At the PET-OMat-S (machine-learned potential) level, Al7 Co1 [C2/m] shows a wavenumber of the lowest-lying optical phonon at the Brillouin zone centre (negative if imaginary) of 70.17 cm^-1.

According to PBE+D3(BJ), Te-site Cl (Cl_Te) (6-fold site) in Sb2 Se1 Te2 [C2/m] (site fraction 1/12) has a lattice parameter a of 7.279 Å, a lattice parameter b of 4.235 Å, a c-axis length of 19.34 Å, an average distance from the dopant site to its 6 nearest neighbors of 3.156 Å and a relative change in volume per atom of -0.257 %.